Calculated properties

aqueous conversion of [MoO3(C6H5O3)(OH)]²⁻ (distorted octahedral, singlet, ligand bound by 1 carbonyl O and 1 phenolic O) to [MoO3(C6H5O3)(OH)(H2O)]²⁻ (octahedral, singlet, ligand bound by 1 phenolic O), balanced by liquid water; ligand, in any protonation state: maltolate
functional: PBE0-D3(BJ)/SMD//B3LYP-D4 with no outer waters
remark: not checked against measurements
standard free energy change ΔG° at 25 °C: 17.0 kJ/mol

the aqueous conversion of [CrO3(C2H4O2)] (tetrahedral, singlet, ligand bound by 1 carboxyl O, protonated at carboxyl O) to [CrO2(C2H3O2)(OH)] (trigonal bipyramidal, singlet, ligand bound by 2 carboxyl O), balanced by liquid water; ligand, in any protonation state: acetate
functional: PBE0-D3(BJ)/SMD//B3LYP-D4 with no outer waters
remark: not checked against measurements
standard free energy change ΔG° at 25 °C: 12.1 kJ/mol

the aqueous conversion of [Mn(SO4)(OH)(H2O)4]⁻ (distorted octahedral, sextet, ligand bound by 1 sulfuryl O) to [Mn(SO4)(OH)(H2O)3]⁻ (trigonal bipyramidal, sextet, ligand bound by 1 sulfuryl O), balanced by liquid water; ligand, in any protonation state: sulfate
functional: PBE0-D3(BJ)/SMD//B3LYP-D4 with no outer waters
remark: not checked against measurements
standard free energy change ΔG° at 25 °C: -9.0 kJ/mol

aqueous conversion of [Sb(H3SiO4)2(OH)(H2O)] (seesaw, singlet, ligand bound by 2 O, protonated at O ×6) to [Sb(H3SiO4)2(OH)(H2O)2] (square pyramidal, singlet, ligand bound by 2 O, protonated at O ×6), balanced by liquid water; ligand, in any protonation state: silicate
functional: LC-ωPBE-D3(BJ)/SMD//B3LYP-D4 with no outer waters
remark: not checked against measurements
standard free energy change ΔG° at 25 °C: 18.4 kJ/mol

aqueous conversion of [Ce(C2H3O3)(H2O)7]²⁺ (dodecahedral, doublet, ligand bound by 1 carboxyl O, protonated at alcohol O) to [Ce(C2H3O3)(H2O)8]²⁺ (capped square antiprismatic, doublet, ligand bound by 1 carboxyl O, protonated at alcohol O), balanced by liquid water; ligand, in any protonation state: glycolate
functional: ωB97M-V/SMD//B3LYP-D4 with no outer waters
remark: not checked against measurements
standard free energy change ΔG° at 25 °C: 11.8 kJ/mol

aqueous conversion of [Nb(O2)3(H2O)2]⁻ (roughly dodecahedral, singlet, ligand bound by 6 O) to [Nb(HO2)(O2)2(OH)]⁻ (pentagonal pyramidal, singlet, ligand bound by 5 O, protonated at O), balanced by liquid water; ligand, in any protonation state: peroxide
functional: PBE0-D3(BJ)/SMD//B3LYP-D4 with no outer waters
remark: not checked against measurements
standard free energy change ΔG° at 25 °C: -0.1 kJ/mol

aqueous conversion of [Ta(C3H2O4)(C3H3O4)(OH)3]⁻ (distorted octahedral, singlet, ligand bound by 3 carboxyl O, protonated at carboxyl O) to [Ta(C3H2O4)2(OH)2]⁻ (octahedral, singlet, ligand bound by 4 carboxyl O), balanced by liquid water; ligand, in any protonation state: malonate
functional: PBE0-D3(BJ)/SMD//B3LYP-D4 with no outer waters
remark: not checked against measurements
standard free energy change ΔG° at 25 °C: -15.3 kJ/mol

the aqueous conversion of [Zn(C2H6O7P2)(H2O)4] (octahedral, singlet, ligand bound by 2 phosphoryl O, protonated at alcohol O and phosphoryl O ×2) to [Zn(C2H6O7P2)(H2O)3] (trigonal bipyramidal, singlet, ligand bound by 2 phosphoryl O, protonated at alcohol O and phosphoryl O ×2), balanced by liquid water; ligand, in any protonation state: 1-hydroxyethane-1,1-diphosphonate
functional: PBE0-D3(BJ)/SMD//B3LYP-D4 with no outer waters
remark: not checked against measurements
standard free energy change ΔG° at 25 °C: 6.5 kJ/mol

aqueous conversion of [Cu(C10H8N2)(H2O)4]²⁺ (octahedral, doublet, ligand bound by 2 ring N) to [Cu(C10H8N2)(H2O)2]²⁺ (square planar, doublet, ligand bound by 2 ring N), balanced by liquid water; ligand, in any protonation state: 2,2′-bipyridine
functional: r2SCAN-D4/SMD//B3LYP-D4 with no outer waters
remark: not checked against measurements
standard free energy change ΔG° at 25 °C: 21.8 kJ/mol

aqueous conversion of [Cu(C10H13N2O8)(H2O)]²⁻ (tetrahedral, singlet, ligand bound by 1 amine N and 2 carboxyl O, protonated at amine N) to [Cu(C10H13N2O8)]²⁻ (seesaw, singlet, ligand bound by 1 amine N and 3 carboxyl O, protonated at amine N), balanced by liquid water; ligand, in any protonation state: ethylenediaminetetraacetate
functional: ωB97M-V/SMD//B3LYP-D4 with 12 explicit outer waters and a learned potential's vibrations
remark: not checked against measurements; unsure by about 10 kJ/mol
standard free energy change ΔG° at 25 °C: 15.0 kJ/mol

aqueous conversion of [Ce(C6H6O7)(H2O)5]²⁺ (square antiprismatic, singlet, ligand bound by 1 alcohol O and 2 carboxyl O, protonated at carboxyl O ×2) to [Ce(C6H6O7)(H2O)6]²⁺ (tricapped trigonal prismatic, singlet, ligand bound by 1 alcohol O and 2 carboxyl O, protonated at carboxyl O ×2), balanced by liquid water; ligand, in any protonation state: citrate
functional: r2SCAN-D4/SMD//B3LYP-D4 with no outer waters
remark: not checked against measurements
standard free energy change ΔG° at 25 °C: 16.8 kJ/mol

aqueous conversion of [Ru(HO2)3(H2O)3]⁺ (distorted octahedral, singlet, ligand bound by 3 O, protonated at O ×3) to [Ru(HO2)3(H2O)2]⁺ (trigonal bipyramidal, singlet, ligand bound by 3 O, protonated at O ×3), balanced by liquid water; ligand, in any protonation state: peroxide
functional: LC-ωPBE-D3(BJ)/SMD//B3LYP-D4 with no outer waters
remark: not checked against measurements; a structure keeps a stray imaginary mode
standard free energy change ΔG° at 25 °C: -6.9 kJ/mol

aqueous conversion of [Zr(C3H2O4)(OH)(H2O)4]⁺ (distorted pentagonal bipyramidal, singlet, ligand bound by 2 carboxyl O) to [Zr(C3H2O4)(OH)(H2O)5]⁺ (dodecahedral, singlet, ligand bound by 2 carboxyl O), balanced by liquid water; ligand, in any protonation state: malonate
functional: ωB97M-V/SMD//B3LYP-D4 with no outer waters
remark: not checked against measurements
standard free energy change ΔG° at 25 °C: 17.0 kJ/mol

aqueous conversion of [Zr(C2H3O2)(OH)2(H2O)5]⁺ (dodecahedral, singlet, ligand bound by 1 carboxyl O) to [Zr(C2H3O2)(OH)2(H2O)3]⁺ (octahedral, singlet, ligand bound by 1 carboxyl O), balanced by liquid water; ligand, in any protonation state: acetate
functional: LC-ωPBE-D3(BJ)/SMD//B3LYP-D4 with no outer waters
remark: not checked against measurements
standard free energy change ΔG° at 25 °C: -33.3 kJ/mol

aqueous conversion of [TaO(C6H8N3O2)(OH)2] (distorted octahedral, singlet, ligand bound by 1 amine N, 1 carboxyl O and 1 ring N, protonated at ring N) to [TaO(C6H9N3O2)(OH)3] (octahedral, singlet, ligand bound by 1 amine N and 1 carboxyl O, protonated at ring N ×2), balanced by liquid water; ligand, in any protonation state: L-histidinate
functional: PBE0-D3(BJ)/SMD//B3LYP-D4 with no outer waters
remark: not checked against measurements
standard free energy change ΔG° at 25 °C: 26.8 kJ/mol

aqueous conversion of [Co(C4H3O6)(H2O)3] (octahedral, singlet, ligand bound by 1 alcohol O and 2 carboxyl O, protonated at alcohol O) to [Co(C4H3O6)(H2O)3] (octahedral, quintet, ligand bound by 1 alcohol OH and 2 carboxyl O, protonated at coordinated alcohol O), ligand, in any protonation state: L-tartrate
functional: ωB97M-V/SMD//B3LYP-D4 with no outer waters
remark: not checked against measurements
standard free energy change ΔG° at 25 °C: 48.4 kJ/mol

the aqueous conversion of [AsO(C6H4O2)]⁻ (trigonal pyramidal, singlet, ligand bound by 2 phenolic O) to [As(C6H4O2)(OH)2]⁻ (seesaw, singlet, ligand bound by 2 phenolic O), balanced by liquid water; ligand, in any protonation state: catecholate
functional: ωB97M-V/SMD//B3LYP-D4 with no outer waters
remark: not checked against measurements
standard free energy change ΔG° at 25 °C: 16.2 kJ/mol

aqueous conversion of [Co(C6H6O7)(H2O)3]⁺ (octahedral, singlet, ligand bound by 1 alcohol OH and 2 carboxyl O, protonated at carboxyl O and coordinated alcohol O) to [Co(C6H6O7)(H2O)3]⁺ (octahedral, singlet, ligand bound by 1 alcohol O and 2 carboxyl O, protonated at carboxyl O ×2), ligand, in any protonation state: citrate
functional: LC-ωPBE-D3(BJ)/SMD//B3LYP-D4 with no outer waters
remark: not checked against measurements; a species may have a lower form
standard free energy change ΔG° at 25 °C: -5.5 kJ/mol

the aqueous conversion of [Cu(C8H4O4)(H2O)2]⁻ (T-shaped, singlet, ligand bound by 1 carboxyl O) to [Cu(C8H4O4)(H2O)3]⁻ (tetrahedral, singlet, ligand bound by 1 carboxyl O), balanced by liquid water; ligand, in any protonation state: phthalate
functional: r2SCAN-D4/SMD//B3LYP-D4 with no outer waters
remark: not checked against measurements
standard free energy change ΔG° at 25 °C: 5.3 kJ/mol

aqueous conversion of [Ce(C6H5O7)(H2O)5]⁺ (dodecahedral, singlet, ligand bound by 1 alcohol O and 2 carboxyl O, protonated at carboxyl O) to [Ce(C6H6O7)(OH)(H2O)3]⁺ (pentagonal bipyramidal, singlet, ligand bound by 1 alcohol O and 2 carboxyl O, protonated at carboxyl O ×2), balanced by liquid water; ligand, in any protonation state: citrate
functional: ωB97M-V/SMD//B3LYP-D4 with no outer waters
remark: not checked against measurements
standard free energy change ΔG° at 25 °C: 9.2 kJ/mol

aqueous conversion of [Zr(C3H6NO3)(OH)3(H2O)2] (capped octahedral, singlet, ligand bound by 1 amine N and 1 carboxyl O, protonated at alcohol O) to [Zr(C3H6NO3)(OH)3] (octahedral, singlet, ligand bound by 1 alcohol OH, 1 amine N and 1 carboxyl O, protonated at coordinated alcohol O), balanced by liquid water; ligand, in any protonation state: L-serinate
functional: ωB97M-V/SMD//B3LYP-D4 with 12 explicit outer waters and a learned potential's vibrations
remark: not checked against measurements; unsure by about 10 kJ/mol
standard free energy change ΔG° at 25 °C: 15.0 kJ/mol

the aqueous conversion of [Hg(C2H4NO2)2(H2O)2] (distorted octahedral, singlet, ligand bound by 2 amine N and 2 carboxyl O) to [Hg(C2H4NO2)2] (seesaw, singlet, ligand bound by 2 amine N and 2 carboxyl O), balanced by liquid water; ligand, in any protonation state: glycinate
functional: PBE0-D3(BJ)/SMD//B3LYP-D4 with no outer waters
remark: not checked against measurements
standard free energy change ΔG° at 25 °C: -19.3 kJ/mol

aqueous conversion of [TiO(H3SiO4)2(OH)2]²⁻ (distorted square pyramidal, singlet, ligand bound by 2 O, protonated at O ×6) to [TiO(H2SiO4)(H3SiO4)(OH)]²⁻ (tetrahedral, singlet, ligand bound by 2 O, protonated at O ×5), balanced by liquid water; ligand, in any protonation state: silicate
functional: PBE0-D3(BJ)/SMD//B3LYP-D4 with no outer waters
remark: not checked against measurements
standard free energy change ΔG° at 25 °C: -8.8 kJ/mol

aqueous conversion of [TeOF(OH)2]⁻ (seesaw, singlet) to [TeF(OH)4]⁻ (square pyramidal, singlet), balanced by liquid water
functional: ωB97M-V/SMD//B3LYP-D4 with no outer waters
remark: not checked against measurements
standard free energy change ΔG° at 25 °C: 26.2 kJ/mol

aqueous conversion of [Cd(C2H7NO)2(H2O)2]²⁺ (octahedral, singlet, ligand bound by 2 alcohol OH and 2 amine N, protonated at coordinated alcohol O ×2) to [Cd(C2H7NO)2(H2O)4]²⁺ (pentagonal bipyramidal, singlet, ligand bound by 1 alcohol OH and 2 amine N, protonated at alcohol O and coordinated alcohol O), balanced by liquid water; ligand, in any protonation state: ethanolamine
functional: ωB97M-V/SMD//B3LYP-D4 with 12 explicit outer waters and a learned potential's vibrations
remark: not checked against measurements; unsure by about 10 kJ/mol
standard free energy change ΔG° at 25 °C: 25.0 kJ/mol

aqueous conversion of [Sc(C4H3O6)(H2O)4] (distorted capped trigonal prismatic, singlet, ligand bound by 1 alcohol O and 2 carboxyl O, protonated at alcohol O) to [Sc(C4H4O6)(OH)(H2O)2] (octahedral, singlet, ligand bound by 1 alcohol OH and 2 carboxyl O, protonated at alcohol O and coordinated alcohol O), balanced by liquid water; ligand, in any protonation state: L-tartrate
functional: PBE0-D3(BJ)/SMD//B3LYP-D4 with no outer waters
remark: not checked against measurements
standard free energy change ΔG° at 25 °C: -4.0 kJ/mol

the aqueous conversion of [Bi(C4H3O6)(H2O)3] (roughly octahedral, singlet, ligand bound by 1 alcohol O and 2 carboxyl O, protonated at alcohol O) to [Bi(C4H3O6)(H2O)4] (capped trigonal prismatic, singlet, ligand bound by 1 alcohol O and 2 carboxyl O, protonated at alcohol O), balanced by liquid water; ligand, in any protonation state: L-tartrate
functional: r2SCAN-D4/SMD//B3LYP-D4 with no outer waters
remark: not checked against measurements
standard free energy change ΔG° at 25 °C: 3.2 kJ/mol

aqueous conversion of [La(HO2)2(OH)(H2O)3] (roughly dodecahedral, singlet, ligand bound by 2 O and 2 OH, protonated at coordinated O ×2) to [La(HO2)2(OH)(H2O)5] (capped square antiprismatic, singlet, ligand bound by 1 O and 2 OH, protonated at coordinated O ×2), balanced by liquid water; ligand, in any protonation state: peroxide
functional: r2SCAN-D4/SMD//B3LYP-D4 with no outer waters
remark: not checked against measurements
standard free energy change ΔG° at 25 °C: 12.9 kJ/mol

aqueous conversion of [CeCl2(OH)(H2O)4]⁺ (pentagonal bipyramidal, singlet) to [CeCl2(OH)(H2O)3]⁺ (octahedral, singlet), balanced by liquid water
functional: PBE0-D3(BJ)/SMD//B3LYP-D4 with no outer waters
remark: not checked against measurements
standard free energy change ΔG° at 25 °C: 14.0 kJ/mol

aqueous conversion of [GaI2(H2O)4]⁺ (octahedral, singlet) to [GaI2(H2O)2]⁺ (tetrahedral, singlet), balanced by liquid water
functional: LC-ωPBE-D3(BJ)/SMD//B3LYP-D4 with no outer waters
remark: not checked against measurements
standard free energy change ΔG° at 25 °C: -3.0 kJ/mol

aqueous conversion of [ScF2(OH)(H2O)3] (octahedral, singlet) to [ScF2(OH)(H2O)4] (capped octahedral, singlet), balanced by liquid water
functional: ωB97M-V/SMD//B3LYP-D4 with 12 explicit outer waters and a learned potential's vibrations
remark: not checked against measurements; unsure by about 10 kJ/mol
standard free energy change ΔG° at 25 °C: 11.0 kJ/mol

the aqueous conversion of [Mn(C2H5O7P2)(OH)(H2O)3]⁻ (octahedral, quintet, ligand bound by 2 phosphoryl O, protonated at alcohol O and phosphoryl O) to [Mn(C2H5O7P2)(OH)(H2O)2]⁻ (square pyramidal, quintet, ligand bound by 2 phosphoryl O, protonated at alcohol O and phosphoryl O), balanced by liquid water; ligand, in any protonation state: 1-hydroxyethane-1,1-diphosphonate
functional: r2SCAN-D4/SMD//B3LYP-D4 with no outer waters
remark: not checked against measurements
standard free energy change ΔG° at 25 °C: 7.1 kJ/mol